According to r2SCAN, ditantalum pentoxide (Cmmm) (started as P2/m) has an energy relative to the Cmmm structure of 0.00 meV/atom. According to HSE06, WNb (Fd-3m) (remark: doubtful: it includes the strain energy of another functional's geometry) has an energy relative to the Cmmm structure of -19.57 meV/atom. At the rSCAN level, AlV (Cmcm) (remark: doubtful: it includes the strain energy of another functional's geometry) shows an energy relative to the Cmmm structure of 110.5 meV/atom.